First-principles data

* CH2CHCCH adsorbed on Al-terminated θ-CuAl2(001): rev-vdW-DF2 shortest interfacial C–Al bond, adsorbate C to surface Al 1.99 angstrom, d_max(C-H) within the adsorbate 1.11 angstrom, longest C-C bond length in the adsorbate 1.49 angstrom
* reaction Mo(N(CH3)2)* + O* → Mo(CH3NCH2)* + OH* on Mo(110): harmonic transition-state theory on optB88-vdW//rev-vdW-DF2 (remark: the same calculation in rev-vdW-DF2 missed its lab check on barriers) log10 of the forward rate constant in s⁻¹ at 200 °C, per site at unit coverages -3.1, log10 of the forward rate constant in s⁻¹ at 300 °C, per site at unit coverages -0.4, log10 of the forward rate constant in s⁻¹ at 400 °C, per site at unit coverages 1.5, log10(k_rev/s⁻¹) at 300 °C, per site at unit coverages 3.8
* N in place of one Si atom in the top plane of the Si-terminated MnP-type RhSi(011) surface, N relaxes to an off-site position, axes chosen so that b < a < c: BEEF-vdW on rescaled rev-vdW-DF2 geometries (remark: the same calculation in rev-vdW-DF2 missed its lab check on pure metals; metastable, as the impurity lies lower away from the site) formation energy of substitutional N at the Si site relative to NH₃(g) − 3/2 H₂(g) and Si(s) 3.57 eV, ΔE_seg (this site minus the equivalent site at 4.2 Å depth) -0.97 eV
* NH₂/NH-terminated β-Si₃N₄(0001) (6.0 NH₂ nm⁻², 6.0 NH nm⁻²), band of the umbrella of CH3 bonded to N (6 modes per cell) at the reacting site after the step N-H* + Hf(NMe2)4 → N-Hf(NMe2)3* + HNMe2, cell area 1.5 nm²: r²SCAN+rVV10 (remark: such values missed their lab check in r2SCAN+rVV10; the product may have lower forms) intensity-weighted harmonic frequency ΣI_iω_i/ΣI_i 1435 cm⁻¹, harmonic band position after H → D exchange 1078 cm⁻¹
* α-cristobalite SiO₂(101) surface with 4.9 single silanols/nm², etch step (*O)3SiF + HF(g) + iPrOH(g) → (*O)2SiF2 + *OH + CH3(CH(CH3)(OH))(g) (HF breaking the Si-O back bond, with iPrOH as the proton's relay), 1.63 nm² surface cell: HSE06-D3(BJ)//r²SCAN+rVV10 with a CCSD(T) cluster correction (remark: not checked against measurements; a better way to the gas may need less) desorption energy of the gas-phase product 0.71 eV
* dissociation of adsorbed AlH₂F into adsorbed AlH₂ and an adsorbed F atom on Al-terminated γ-TiAl(110): harmonic transition-state theory on optB88-vdW//rev-vdW-DF2 (remark: the same calculation in rev-vdW-DF2 missed its lab check on barriers) log10(k_rev/s⁻¹) at 300 °C, per site at unit coverages 11.9, log10 of the reactive sticking coefficient at 300 °C 0.0
* gas-phase dissociation SiCl3(acac)⁺ (in loosely held pieces) → SiCl2(acac)⁺ + Cl, acac: acetylacetonato: ωB97M-V//ωB97X-D3(BJ) (remark: not checked against measurements) ΔE of dissociation at 0 K 0.14 eV
* gaseous SiBrI⁺, doublet, cation of: bromoiodosilylene: ωB97X-D3(BJ) vibrational zero-point energy 0.064 eV